Crystal; Space group; Method; Result
Ac3Re2O10 (actinium rhenium oxide); C2/m; r2SCAN meta-GGA; "Ac 6d orbital occupancy per atom 1.0; mean energy of the filled actinium 6d states measured from the valence band edge -4.45 eV; Ac 5f orbital occupancy per atom 0.4; mean energy of the filled actinium 5f states measured from the valence band edge -3.86 eV; Re 5d orbital occupancy per atom 4.2; mean energy of the filled rhenium 5d states measured from the valence band edge -5.62 eV"
Cs2La2HfS6; C2/m; r2SCAN+rVV10; splitting of the top two valence bands 0.00 eV
MnCr3(PO4)4; Pm; r2SCAN+U; "ΔE_hull 28 meV/atom; ρ 3.76 g/cm³"
Rh7Pt; Fm-3m; r2SCAN meta-GGA; formation energy from the elements 0.0 eV/atom
CsYMo2O8 (cesium yttrium molybdenum oxide); P2/c; HSE06 hybrid DFT; theoretical energy gap 5.0 eV
intermetallic Cr2Pd9Au; P4/mmm; r2SCAN meta-GGA; formation energy from the elements -0.1 eV/atom
MnNi5; Cm; r2SCAN meta-GGA; "Mn-3d N(EF) per eV per Mn atom 0.22; Ni-3d N(EF) per eV per Ni atom 0.98"
Ruddlesden–Popper Ca3Mn2O7; Cmc21; r2SCAN+U; magnetization M 0.0 μB/atom
Hf2ZrInB (hafnium zirconium indium boride); P4/mmm; r2SCAN meta-GGA; V/N 20 Å³/atom
In6Se3S2; R-3m; r2SCAN+rVV10; bulk elastic modulus 43 GPa
Th2TlH4 (thorium thallium hydride); I4/mcm; r2SCAN meta-GGA; "average Bader volume per Th atom 21.6 Å³; average Bader volume per Tl atom 29.3 Å³; average Bader volume per H atom 6.8 Å³"
Dy2Cu12Ga5; R-3m; r2SCAN meta-GGA; V/N 14 Å³/atom